Simulation summary

* barium-doped ZrO<sub>2</sub> in the polar Pca2_1 phase, Ba on 9.38% of cation sites with compensating V_O on 4.69% of O sites, at zero stress, single quasirandom Zr<sub>29</sub>Ba<sub>3</sub>O<sub>61</sub> supercell without domain walls, tensor axes: 1 long axis, 3 along P (P = 0 in fluorite): DFT-r2SCAN (remark: not checked against measurements; the polar phase is strongly distorted) piezoelectric strain coefficient d<sub>33</sub> -2.1 pm/V, piezoelectric strain coefficient d<sub>31</sub> 1.9 pm/V, piezoelectric strain coefficient d<sub>32</sub> -3.9 pm/V, piezoelectric strain coefficient d<sub>15</sub> 6.5 pm/V, piezoelectric strain coefficient d<sub>24</sub> 7.2 pm/V, d<sub>33</sub>,f of a substrate-clamped film along the c axis -2.83 pm/V
* zinc- and germanium-codoped wurtzite GaN, with 8.33% and 8.33% of cation sites occupied, respectively, stress-free, Ga<sub>40</sub>Zn<sub>4</sub>Ge<sub>4</sub>N<sub>48</sub> SQS supercell, one configuration, monodomain: r²SCAN+rVV10 (remark: this method missed its lab check) piezoelectric strain coefficient d<sub>33</sub> 2.7 pm/V, piezoelectric strain coefficient d<sub>31</sub> -1.4 pm/V, piezoelectric strain coefficient d<sub>15</sub> -3.2 pm/V, d<sub>33</sub>,f of a substrate-clamped film along the c axis 1.95 pm/V
* wurtzite AlN with a B cation site fraction of 16.7% and every dopant column along c fully occupied, variable-cell relaxation to zero stress, Al<sub>40</sub>B<sub>8</sub>N<sub>48</sub> supercell, single-domain state: r²SCAN+rVV10 (remark: this method missed its lab check) piezoelectric strain coefficient d<sub>33</sub> 4.8 pm/V, piezoelectric strain coefficient d<sub>31</sub> -1.9 pm/V, piezoelectric strain coefficient d<sub>15</sub> -1.3 pm/V, d<sub>33</sub>,f of a substrate-clamped film along the c axis 3.66 pm/V
* wurtzite Al<sub>0.75</sub>Sc<sub>0.25</sub>N alloyed with Gd at 16.7% of the cation sites, stress-free, Al<sub>28</sub>Sc<sub>12</sub>Gd<sub>8</sub>N<sub>48</sub> SQS supercell, one configuration, monodomain: r²SCAN+rVV10 (remark: this method missed its lab check) piezoelectric strain coefficient d<sub>33</sub> 22.7 pm/V, piezoelectric strain coefficient d<sub>31</sub> -9.0 pm/V, piezoelectric strain coefficient d<sub>15</sub> -4.0 pm/V, d<sub>33</sub>,f of a substrate-clamped film along the c axis 11.52 pm/V
* wurtzite AlN with Sc on 20.8% of the cation sites, stress-free, one quasi-random Al38Sc10N48 cell, single domain: DFT (LDA) piezoelectric strain coefficient d<sub>33</sub> 14.7 pm/V, piezoelectric strain coefficient d<sub>31</sub> -5.6 pm/V, piezoelectric strain coefficient d<sub>15</sub> -3.1 pm/V, d<sub>33</sub>,f of a substrate-clamped film along the c axis 8.88 pm/V
* magnesium- and hafnium-codoped wurtzite Al<sub>0.75</sub>Sc<sub>0.25</sub>N, with 2.08% and 2.08% of cation sites occupied, respectively, stress-free, Al<sub>34</sub>Sc<sub>12</sub>HfMgN<sub>48</sub> SQS supercell, one configuration, monodomain: r²SCAN+rVV10 (remark: this method missed its lab check) piezoelectric strain coefficient d<sub>33</sub> 15.6 pm/V, piezoelectric strain coefficient d<sub>31</sub> -5.8 pm/V, piezoelectric strain coefficient d<sub>15</sub> -2.7 pm/V, d<sub>33</sub>,f of a substrate-clamped film along the c axis 9.38 pm/V
* polar orthorhombic (Pca21) HfO2 with Bi on 12.5% of the cation sites and compensating vacancies on 3.12% of the O sites, stress-free, one quasi-random Hf28Bi4O62 cell, single domain, axis 1 the long one and 3 along the polarization as counted from fluorite: DFT-HSE06 (remark: not checked against measurements) piezoelectric strain coefficient d<sub>33</sub> -2.4 pm/V, piezoelectric strain coefficient d<sub>31</sub> -8.7 pm/V, piezoelectric strain coefficient d<sub>32</sub> -0.9 pm/V, piezoelectric strain coefficient d<sub>15</sub> -9.8 pm/V, piezoelectric strain coefficient d<sub>24</sub> 5.0 pm/V, d<sub>33</sub>,f of a substrate-clamped film along the c axis -4.49 pm/V
* calcium- and vanadium-codoped wurtzite AlN, with 33.3% and 16.7% of cation sites occupied, respectively, stress-free, Al<sub>24</sub>Ca<sub>16</sub>V<sub>8</sub>N<sub>48</sub> SQS supercell, one configuration, monodomain: r²SCAN+rVV10 (remark: this method missed its lab check) piezoelectric strain coefficient d<sub>33</sub> 10.6 pm/V, piezoelectric strain coefficient d<sub>31</sub> -7.2 pm/V, piezoelectric strain coefficient d<sub>15</sub> -11.1 pm/V, d<sub>33</sub>,f of a substrate-clamped film along the c axis 4.08 pm/V
* wurtzite Al0.67Sc0.33N with Mg on 2.08% of the cation sites and O on 2.08% of the anion sites, stress-free, one quasi-random Al31Sc16MgN47O cell, single domain: DFT-PBEsol (remark: the same calculation in r2SCAN+rVV10 missed its lab check) piezoelectric strain coefficient d<sub>33</sub> 34.9 pm/V, piezoelectric strain coefficient d<sub>31</sub> -12.3 pm/V, piezoelectric strain coefficient d<sub>15</sub> -2.5 pm/V, d<sub>33</sub>,f of a substrate-clamped film along the c axis 16.18 pm/V
* zinc- and titanium-codoped wurtzite AlN, with 8.33% and 8.33% of cation sites occupied, respectively, stress-free, Al<sub>40</sub>Zn<sub>4</sub>Ti<sub>4</sub>N<sub>48</sub> SQS supercell, one configuration, monodomain: DFT-r2SCAN (remark: the same calculation in r2SCAN+rVV10 missed its lab check) piezoelectric strain coefficient d<sub>33</sub> 6.8 pm/V, piezoelectric strain coefficient d<sub>31</sub> -2.6 pm/V, piezoelectric strain coefficient d<sub>15</sub> -2.3 pm/V, d<sub>33</sub>,f of a substrate-clamped film along the c axis 5.05 pm/V
* polar orthorhombic (Pca21) ZrO<sub>2</sub> with La on 6.25% of the cation sites and W on 3.12% of the cation sites, at zero stress, single quasirandom Zr<sub>29</sub>La<sub>2</sub>WO<sub>64</sub> supercell without domain walls, tensor axes: 1 long axis, 3 along P (P = 0 in fluorite): r²SCAN+rVV10 (remark: not checked against measurements) piezoelectric strain coefficient d<sub>33</sub> -3.5 pm/V, piezoelectric strain coefficient d<sub>31</sub> -4.9 pm/V, piezoelectric strain coefficient d<sub>32</sub> -2.6 pm/V, piezoelectric strain coefficient d<sub>15</sub> -3.8 pm/V, piezoelectric strain coefficient d<sub>24</sub> 8.8 pm/V, d<sub>33</sub>,f of a substrate-clamped film along the c axis -5.77 pm/V
* wurtzite ZnO alloyed with Be at 16.7% of the cation sites, stress-free, Zn<sub>40</sub>Be<sub>8</sub>O<sub>48</sub> SQS supercell, one configuration, monodomain: DFT-PBEsol (remark: the same calculation in r2SCAN+rVV10 missed its lab check) piezoelectric strain coefficient d<sub>33</sub> 9.0 pm/V, piezoelectric strain coefficient d<sub>31</sub> -4.6 pm/V, piezoelectric strain coefficient d<sub>15</sub> -10.1 pm/V, d<sub>33</sub>,f of a substrate-clamped film along the c axis 4.77 pm/V
* polar orthorhombic (Pca21) Hf0.5Zr0.5O2 with Yb on 12.5% of the cation sites and compensating vacancies on 3.12% of the O sites, stress-free, one quasi-random Hf14Zr14Yb4O62 cell, single domain, axis 1 the long one and 3 along the polarization as counted from fluorite: DFT (LDA) (remark: not checked against measurements; functionals disagree widely) piezoelectric strain coefficient d<sub>33</sub> -1.8 pm/V, d<sub>33</sub>,f of a substrate-clamped film along the c axis -1.65 pm/V
* polar orthorhombic (Pca21) Hf0.5Zr0.5O2 with La on 12.5% of the cation sites, Ce on 6.25% of the cation sites and compensating vacancies on 3.12% of the O sites, stress-free, one quasi-random Hf13Zr13La4Ce2O62 cell, single domain, axis 1 the long one and 3 along the polarization as counted from fluorite: DFT-PBEsol (remark: not checked against measurements; the polar phase is strongly distorted) piezoelectric strain coefficient d<sub>33</sub> -1.1 pm/V, piezoelectric strain coefficient d<sub>31</sub> -0.3 pm/V, piezoelectric strain coefficient d<sub>32</sub> -1.5 pm/V, piezoelectric strain coefficient d<sub>15</sub> 2.5 pm/V, piezoelectric strain coefficient d<sub>24</sub> 7.1 pm/V, d<sub>33</sub>,f of a substrate-clamped film along the c axis -1.80 pm/V
* calcium- and hafnium-codoped wurtzite AlN, with 12.5% and 12.5% of cation sites occupied, respectively, stress-free, Al<sub>36</sub>Ca<sub>6</sub>Hf<sub>6</sub>N<sub>48</sub> SQS supercell, one configuration, monodomain: DFT-HSE06 (remark: the same calculation in r2SCAN+rVV10 missed its lab check) piezoelectric strain coefficient d<sub>33</sub> 12.9 pm/V, piezoelectric strain coefficient d<sub>31</sub> -4.9 pm/V, piezoelectric strain coefficient d<sub>15</sub> -2.9 pm/V, d<sub>33</sub>,f of a substrate-clamped film along the c axis 8.10 pm/V
* wurtzite Al0.75Sc0.25N with As on 8.33% of the anion sites, stress-free, one quasi-random Al36Sc12N44As4 cell, single domain: DFT-PBEsol (remark: the same calculation in r2SCAN+rVV10 missed its lab check) piezoelectric strain coefficient d<sub>33</sub> 16.4 pm/V, piezoelectric strain coefficient d<sub>31</sub> -5.6 pm/V, piezoelectric strain coefficient d<sub>15</sub> -2.6 pm/V, d<sub>33</sub>,f of a substrate-clamped film along the c axis 10.92 pm/V
* wurtzite GaN with Zn on 6.25% of the cation sites and compensating vacancies on 2.08% of the N sites, stress-free, Ga<sub>45</sub>Zn<sub>3</sub>N<sub>47</sub> SQS supercell, one configuration, monodomain: DFT-PBEsol (remark: the same calculation in r2SCAN+rVV10 missed its lab check) piezoelectric strain coefficient d<sub>33</sub> 3.0 pm/V, piezoelectric strain coefficient d<sub>31</sub> -1.5 pm/V, piezoelectric strain coefficient d<sub>15</sub> -3.5 pm/V, d<sub>33</sub>,f of a substrate-clamped film along the c axis 2.22 pm/V
* polar orthorhombic (space group No. 29) HfO<sub>2</sub> co-substituted with Y (3.12% of cation sites) and Gd (3.12% of cation sites) plus compensating O-site vacancies (1.56% of O sites), at zero stress, single quasirandom Hf<sub>30</sub>YGdO<sub>63</sub> supercell without domain walls, tensor axes: 1 long axis, 3 along P (P = 0 in fluorite): r²SCAN+rVV10 (remark: not checked against measurements) piezoelectric strain coefficient d<sub>33</sub> -2.3 pm/V, piezoelectric strain coefficient d<sub>31</sub> -2.1 pm/V, piezoelectric strain coefficient d<sub>32</sub> -2.1 pm/V, piezoelectric strain coefficient d<sub>15</sub> -2.3 pm/V, piezoelectric strain coefficient d<sub>24</sub> 6.4 pm/V, d<sub>33</sub>,f of a substrate-clamped film along the c axis -3.64 pm/V
* polar orthorhombic (Pca21) HfO<sub>2</sub> with Zr on 25% of the cation sites, at zero stress, single quasirandom Hf<sub>24</sub>Zr<sub>8</sub>O<sub>64</sub> supercell without domain walls, tensor axes: 1 long axis, 3 along P (P = 0 in fluorite): DFT-r2SCAN (remark: not checked against measurements) piezoelectric strain coefficient d<sub>33</sub> -1.7 pm/V, piezoelectric strain coefficient d<sub>31</sub> -3.6 pm/V, piezoelectric strain coefficient d<sub>32</sub> -2.0 pm/V, piezoelectric strain coefficient d<sub>15</sub> -3.2 pm/V, piezoelectric strain coefficient d<sub>24</sub> 6.9 pm/V, d<sub>33</sub>,f of a substrate-clamped film along the c axis -3.28 pm/V
* polar orthorhombic (Pca21) ZrO<sub>2</sub> with Ga on 6.25% of the cation sites and Ta on 6.25% of the cation sites, at zero stress, single quasirandom Zr<sub>28</sub>Ga<sub>2</sub>Ta<sub>2</sub>O<sub>64</sub> supercell without domain walls, tensor axes: 1 long axis, 3 along P (P = 0 in fluorite): DFT-HSE06 (remark: not checked against measurements) piezoelectric strain coefficient d<sub>33</sub> -2.0 pm/V, piezoelectric strain coefficient d<sub>31</sub> -9.7 pm/V, piezoelectric strain coefficient d<sub>32</sub> -2.6 pm/V, piezoelectric strain coefficient d<sub>15</sub> -8.3 pm/V, piezoelectric strain coefficient d<sub>24</sub> 9.5 pm/V, d<sub>33</sub>,f of a substrate-clamped film along the c axis -4.65 pm/V
* wurtzite Al<sub>0.83</sub>Sc<sub>0.17</sub>N alloyed with Lu at 8.33% of the cation sites, stress-free, Al<sub>36</sub>Sc<sub>8</sub>Lu<sub>4</sub>N<sub>48</sub> SQS supercell, one configuration, monodomain: DFT (LDA) (remark: the same calculation in r2SCAN+rVV10 missed its lab check) piezoelectric strain coefficient d<sub>33</sub> 18.1 pm/V, piezoelectric strain coefficient d<sub>31</sub> -6.8 pm/V, piezoelectric strain coefficient d<sub>15</sub> -3.0 pm/V, d<sub>33</sub>,f of a substrate-clamped film along the c axis 10.25 pm/V
* wurtzite GaN with substitutional Zn (4.17% of cations) and substitutional O (4.17% of anions), stress-free, Ga<sub>46</sub>Zn<sub>2</sub>N<sub>46</sub>O<sub>2</sub> SQS supercell, one configuration, monodomain: DFT-PBEsol (remark: the same calculation in r2SCAN+rVV10 missed its lab check) piezoelectric strain coefficient d<sub>33</sub> 2.8 pm/V, piezoelectric strain coefficient d<sub>31</sub> -1.5 pm/V, piezoelectric strain coefficient d<sub>15</sub> -3.3 pm/V, d<sub>33</sub>,f of a substrate-clamped film along the c axis 2.06 pm/V
* polar orthorhombic (Pca21) ZrO<sub>2</sub> with Si on 3.12% of the cation sites, at zero stress, single quasirandom Zr<sub>31</sub>SiO<sub>64</sub> supercell without domain walls, tensor axes: 1 long axis, 3 along P (P = 0 in fluorite): DFT-r2SCAN (remark: not checked against measurements) piezoelectric strain coefficient d<sub>33</sub> -2.3 pm/V, piezoelectric strain coefficient d<sub>31</sub> -5.5 pm/V, piezoelectric strain coefficient d<sub>32</sub> -2.8 pm/V, piezoelectric strain coefficient d<sub>15</sub> -7.1 pm/V, piezoelectric strain coefficient d<sub>24</sub> 11.0 pm/V, d<sub>33</sub>,f of a substrate-clamped film along the c axis -4.51 pm/V
* calcium- and tantalum-codoped wurtzite AlN, with 8.33% and 4.17% of cation sites occupied, respectively, stress-free, Al<sub>42</sub>Ca<sub>4</sub>Ta<sub>2</sub>N<sub>48</sub> SQS supercell, one configuration, monodomain: DFT-r2SCAN (remark: the same calculation in r2SCAN+rVV10 missed its lab check) piezoelectric strain coefficient d<sub>33</sub> 7.7 pm/V, piezoelectric strain coefficient d<sub>31</sub> -3.1 pm/V, piezoelectric strain coefficient d<sub>15</sub> -3.0 pm/V, d<sub>33</sub>,f of a substrate-clamped film along the c axis 5.39 pm/V
* wurtzite AlN alloyed with Ga at 16.7% of the cation sites, stress-free, Al<sub>40</sub>Ga<sub>8</sub>N<sub>48</sub> SQS supercell, one configuration, monodomain: DFT-r2SCAN (remark: the same calculation in r2SCAN+rVV10 missed its lab check) piezoelectric strain coefficient d<sub>33</sub> 4.2 pm/V, piezoelectric strain coefficient d<sub>31</sub> -1.8 pm/V, piezoelectric strain coefficient d<sub>15</sub> -2.6 pm/V, d<sub>33</sub>,f of a substrate-clamped film along the c axis 3.29 pm/V
* polar orthorhombic (space group No. 29) HfO<sub>2</sub> with Si on 3.12% of cation sites and uncompensated V_O on 1.56% of the O sublattice, at zero stress, single quasirandom Hf<sub>31</sub>SiO<sub>63</sub> supercell without domain walls, tensor axes: 1 long axis, 3 along P (P = 0 in fluorite): DFT (LDA) (remark: not checked against measurements) piezoelectric strain coefficient d<sub>33</sub> -3.1 pm/V, piezoelectric strain coefficient d<sub>31</sub> -1.4 pm/V, piezoelectric strain coefficient d<sub>32</sub> -1.4 pm/V, piezoelectric strain coefficient d<sub>15</sub> -2.0 pm/V, piezoelectric strain coefficient d<sub>24</sub> 8.4 pm/V, d<sub>33</sub>,f of a substrate-clamped film along the c axis -4.10 pm/V
* wurtzite Al0.67Sc0.33N with Zn on 8.33% of the cation sites and O on 8.33% of the anion sites, stress-free, one quasi-random Al28Sc16Zn4N44O4 cell, single domain: r²SCAN+rVV10 (remark: this method missed its lab check) piezoelectric strain coefficient d<sub>33</sub> 30.4 pm/V, piezoelectric strain coefficient d<sub>31</sub> -10.3 pm/V, piezoelectric strain coefficient d<sub>15</sub> -2.2 pm/V, d<sub>33</sub>,f of a substrate-clamped film along the c axis 16.00 pm/V
* ferroelectric orthorhombic phase of HfO<sub>2</sub> with 6.25% Si on cation sites, the dopants filling neighbouring cation layers perpendicular to [010] one after another, zero external stress, Hf<sub>30</sub>Si<sub>2</sub>O<sub>64</sub> periodic cell, one domain, index 1 for the long axis and 3 for the polar axis, pointing along P relative to fluorite: DFT-r2SCAN (remark: not checked against measurements; the polar phase is strongly distorted; uncertain, as one strain is very soft; linear only in small strains) piezoelectric strain coefficient d<sub>33</sub> -0.9 pm/V, piezoelectric strain coefficient d<sub>31</sub> -10.1 pm/V, piezoelectric strain coefficient d<sub>32</sub> -0.1 pm/V, piezoelectric strain coefficient d<sub>15</sub> -9.3 pm/V, piezoelectric strain coefficient d<sub>24</sub> 14.1 pm/V
* polar orthorhombic (Pca21) Hf<sub>0.5</sub>Zr<sub>0.5</sub>O<sub>2</sub> with Al on 12.5% of the cation sites and Ta on 12.5% of the cation sites, at zero stress, single quasirandom Hf<sub>12</sub>Zr<sub>12</sub>Al<sub>4</sub>Ta<sub>4</sub>O<sub>64</sub> supercell without domain walls, tensor axes: 1 long axis, 3 along P (P = 0 in fluorite): DFT-r2SCAN (remark: not checked against measurements; the polar phase is strongly distorted; uncertain, as one strain is very soft; functionals disagree widely) piezoelectric strain coefficient d<sub>33</sub> -22.8 pm/V
* wurtzite AlN with Be on 8.33% of the cation sites and Zr on 8.33% of the cation sites, stress-free, one quasi-random Al40Be4Zr4N48 cell, single domain: DFT-r2SCAN (remark: the same calculation in r2SCAN+rVV10 missed its lab check) piezoelectric strain coefficient d<sub>33</sub> 8.2 pm/V, piezoelectric strain coefficient d<sub>31</sub> -3.2 pm/V, piezoelectric strain coefficient d<sub>15</sub> -2.5 pm/V, d<sub>33</sub>,f of a substrate-clamped film along the c axis 5.78 pm/V
* wurtzite AlN alloyed with Y at 4.17% of the cation sites, stress-free, Al<sub>46</sub>Y<sub>2</sub>N<sub>48</sub> SQS supercell, one configuration, monodomain: DFT-HSE06 (remark: the same calculation in r2SCAN+rVV10 missed its lab check) piezoelectric strain coefficient d<sub>33</sub> 6.3 pm/V, piezoelectric strain coefficient d<sub>31</sub> -2.6 pm/V, piezoelectric strain coefficient d<sub>15</sub> -3.0 pm/V, d<sub>33</sub>,f of a substrate-clamped film along the c axis 4.60 pm/V
* wurtzite AlN with In on 25% of the cation sites, with the dopants filling adjacent basal planes in turn, stress-free, Al36In12N48 cell, single domain: DFT-HSE06 (remark: the same calculation in r2SCAN+rVV10 missed its lab check) piezoelectric strain coefficient d<sub>33</sub> 4.4 pm/V, piezoelectric strain coefficient d<sub>31</sub> -2.1 pm/V, piezoelectric strain coefficient d<sub>15</sub> -4.7 pm/V, d<sub>33</sub>,f of a substrate-clamped film along the c axis 3.23 pm/V